Computed values

Q: What does GGA-PBEsol give for a neutral Fe vacancy defect (site 3 of 6) in IrFe14V (Cmmm, orthorhombic) (32-atom cell) (remark: doubtful)?
A: The density of states within about 0.4 eV of the Fermi level is 0.908 states/eV per atom, the spin polarisation near the Fermi level is 10.23 %, the net spin moment of the cell is 57.84 μB and the largest spin moment on one atom is 2.458 μB.

Q: What does HSE give for Ga9TiSc2 (P4/mmm, tetragonal)?
A: The density of states within about 0.4 eV of the Fermi level is 0.328 states/eV per atom.